Formula; System; Theory; Remark; Result
reaction Co(Me-amd)* + O* → Co(CH3NC(CH3)NCH2)* + OH* on Co(0001); Me-amd: N,N'-dimethylacetamidinate; harmonic transition-state theory on optB88-vdW//rev-vdW-DF2; the same calculation in rev-vdW-DF2 missed its lab check on barriers; "log10 of the forward rate constant in s⁻¹ (200 °C, per site at unit coverages) -0.2; log10 of the forward rate constant in s⁻¹ (300 °C, per site at unit coverages) 2.0; log10 of the forward rate constant in s⁻¹ (400 °C, per site at unit coverages) 3.6; log10 of the backward rate constant in s⁻¹ (300 °C, per site at unit coverages) 1.0"
Co(CH₂CHCH₂)(CO)₂* dissociation into Co(CH₂CHCH₂)(CO)* and CO* on the Al/Co-terminated CoAl(110) surface; -; harmonic transition-state theory on optB88-vdW//rev-vdW-DF2; "the same calculation in rev-vdW-DF2 missed its lab check on barriers; an earlier saddle may be higher"; "log10 of the forward rate constant in s⁻¹ (200 °C) 10.1; log10 of the forward rate constant in s⁻¹ (300 °C) 10.7; log10 of the forward rate constant in s⁻¹ (400 °C) 11.1; log10 of the backward rate constant in s⁻¹ (300 °C, per site at unit coverages) 9.7"
surface decomposition of HCHO* to CH₂* + O* on the Al termination of Al₃Ta(110); -; harmonic transition-state theory on r²SCAN+rVV10//rev-vdW-DF2; the same calculation in rev-vdW-DF2 missed its lab check on barriers; "log10 of the forward rate constant in s⁻¹ (200 °C) 10.5; log10 of the forward rate constant in s⁻¹ (300 °C) 11.0; log10 of the forward rate constant in s⁻¹ (400 °C) 11.4; log10 of the backward rate constant in s⁻¹ (300 °C, per site at unit coverages) -2.7; log10 of the reaction probability per collision from the gas (300 °C) 0.0"
surface decomposition of SiCl₂F₂* to SiClF₂* + Cl* on the Si termination of CoSi₂(111); -; harmonic transition-state theory on RPBE//rev-vdW-DF2; the reactant is unbound in this method, so this means little; "log10 of the forward rate constant in s⁻¹ (200 °C) -1.6; log10 of the forward rate constant in s⁻¹ (300 °C) 0.8; log10 of the forward rate constant in s⁻¹ (400 °C) 2.5"